First-principles data

CaMgSb2 (Pnma) | r2SCAN+rVV10 | shear modulus: 29 GPa | Young's modulus: 70 GPa
monoclinic NiP2 (C2/c) | r2SCAN meta-GGA | shear modulus: 76 GPa | Young's modulus: 189 GPa
Sc4CS2 (Cmmm) | r2SCAN+rVV10 | shear modulus: 67 GPa | Young's modulus: 162 GPa
AgW7Se16 (Cm) | r2SCAN+rVV10 | shear modulus: 24 GPa | Young's modulus: 62 GPa
Zr5ZnSn3 (P63/mcm) | r2SCAN meta-GGA | shear modulus: 75 GPa | Young's modulus: 184 GPa
Li2HgSiO4 (I-42m) | r2SCAN+rVV10 | shear modulus: 43 GPa | Young's modulus: 112 GPa
ZnTiNb2O8 (C2/c) | r2SCAN meta-GGA | shear modulus: 71 GPa | Young's modulus: 188 GPa
MgInGaS4 (I-4) | r2SCAN+rVV10 | shear modulus: 21 GPa | Young's modulus: 54 GPa
Ba3U2N6 (I4/mmm) | r2SCAN meta-GGA | shear modulus: 49 GPa | Young's modulus: 124 GPa
Sn3GeO5 (P21) | r2SCAN meta-GGA | shear modulus: 27 GPa | Young's modulus: 66 GPa
PbPr2I2 (R-3m) | r2SCAN+rVV10 | shear modulus: 13 GPa | Young's modulus: 33 GPa
In2MoO6 (P42/mnm) | r2SCAN+rVV10 | shear modulus: 72 GPa | Young's modulus: 191 GPa
Pt3Cu2 (R-3m) | r2SCAN meta-GGA | shear modulus: 77 GPa | Young's modulus: 208 GPa
Hf2TiO6 (P42/mnm) | r2SCAN meta-GGA | shear modulus: 112 GPa | Young's modulus: 289 GPa
Cu2CdSiSeS3 (Cm) | r2SCAN+rVV10 | shear modulus: 29 GPa | Young's modulus: 78 GPa
Sc5CuIn3 (P63/mcm) | r2SCAN+rVV10 | shear modulus: 45 GPa | Young's modulus: 113 GPa